A neutral Ta vacancy in Ta2WMoSe8 (space group P-6m2) (36-atom cell) was studied in rVV10, where its DOS within ~0.4 eV of E_F equals 0.393 states/eV per atom. a hcp Ti(10-11) slab (6.6 Å thick film) was studied in HISS (remark: doubtful: it includes the strain energy of another functional's geometry), where its surface energy per unit area equals 2.30 J/m^2. Experimentally, Ti (P63/mmc) has a mean surface energy of 1.7 J/m². Within rVV10, a neutral Ta-on-Mo antisite (site 2 of 2) in Ta2Mo2S3Se5 (space group P3m1, No. 156) (36-atom simulation cell) is found to have a DOS within ~0.4 eV of E_F of 0.502 states/eV per atom. A two-dimensional crystal of monoclinic GaTe (space group C2/m, No. 12) (1L) was studied in r2SCAN+D3(BJ), where its energy of cleavage equals 0.26 J/m^2. a Ti2TaSn(110) slab (space group P4/mmm, No. 123) (7.2 Å thick film) was studied in WC, where its DOS within ~0.2 eV of E_F equals 1.054 states/eV per atom. an YScIr(001) slab (space group Pnma, No. 62) (12.8 Å thick film) was studied in vdW-DF-C09 (remark: doubtful: it includes the strain energy of another functional's geometry), where its surface energy per unit area equals 1.57 J/m^2. Within DFT (PBEsol), a neutral Al vacancy in TiAgCuAl (space group P4mm) (32-atom cell, from the pure elements) (remark: doubtful) is found to have a defect formation energy of 2.77 eV. A film, in (10-10) orientation, of AuPd2InSn2 (approximately 12 Å thick, indexed in the unit cell of the ordered structure) was studied in DFT (PBEsol), where its computed bandgap energy equals 0.00 eV. TiMoFe (space group Imma, No. 74) was studied in OFR2, where its DOS within ~0.4 eV of E_F equals 1.114 states/eV per atom. Within r2SCAN+D3(BJ)-ATM, Sb substituting for Hg (site 2 of 3) in Hg3Zn3SeTe5 (space group Pm) (1 in 6) is found to have a computed largest energy gap near the Fermi level of 0.678 eV and a computed gap between the highest occupied and lowest unoccupied levels of 0.000 eV. pyrochlore Sc2Si2O7 (space group Fd-3m) was studied in r2SCAN0, where its median ħω of optical transitions equals 13.17 eV. Within DFT (PBEsol), a neutral C monovacancy (next to 1 Cr, 3 Hf and 2 Ti) in Hf4TiCrC4 (space group C2/m, No. 12) (30-atom simulation cell) is found to have a DOS within ~0.4 eV of E_F of 0.659 states/eV per atom. FeCo4Ga5 (space group P4/mmm, No. 123) was studied in DFT (PBEsol), where its single-crystal elastic constant C13 equals 156.6 GPa, its single-crystal elastic constant C33 equals 290.6 GPa, its single-crystal elastic constant C44 equals 124.5 GPa, its largest local spin magnetic moment μ_spin equals 0.202 μB, its VRH Poisson's ratio equals 0.299 and its aggregate compressional wave velocity V_P equals 5.931 km s⁻¹. Hf2ZrFe6Al3 (space group Immm) was studied in OFR2, where its DOS within ~0.4 eV of E_F equals 0.983 states/eV per atom, its spin polarization around the Fermi energy equals -56.77 % and its largest local spin magnetic moment μ_spin equals 0.550 μB. The (001) surface of HfW2TiO8 (space group Immm) (6.9 Å film) was studied in hybrid DFT (HSE06), where its vacuum work function equals 5.35 eV. Si substituting for C (site 4 of 4) in Ta2TiC3 (space group P-3m1, No. 164) (1 out of 24) was studied in HSE12, where its DOS within ~0.4 eV of E_F equals 0.219 states/eV per atom. Within r2SCAN+D3(BJ), Mg substituting for Ti in 1T-TiSe2 (1 out of 9) is found to have a ΔE_sub of 2.11 eV. Within r2SCAN+SOC, a neutral interstitial He atom in Ta2NbMoB4 (space group Amm2, No. 38) (24-atom simulation cell) is found to have a DOS within ~0.4 eV of E_F of 0.333 states/eV per atom. Within DFT (PBEsol), a K2SnBr4(100) slab (space group C2/m, No. 12) (12.4 Å thick film) is found to have a conduction band minimum below the vacuum level of 3.44 eV. Within HSEsol, Mg5PdAl (space group P4/mmm, No. 123) is found to have a DOS within ~0.4 eV of E_F of 0.303 states/eV per atom. Within DFT (r2SCAN), MgAg6Al (space group P4/mmm, No. 123) is found to have a lattice constant a of 5.763 angstrom and a lattice parameter c of 4.106 angstrom. Bi substituting for Ge in Sc2GeSe4 (space group I41/amd) (1 in 4) was studied in DFT (r2SCAN), where its ΔE_sub equals 0.60 eV. a CuAsSe2(100) slab (space group Pna2_1, No. 33) (7.6 Å thick film) was studied in DFT-LDA, where its valence band maximum below the vacuum level equals 5.20 eV. Within MS0, Hf3AlN (space group Cmcm, No. 63) is found to have a DOS within ~0.4 eV of E_F of 0.493 states/eV per atom.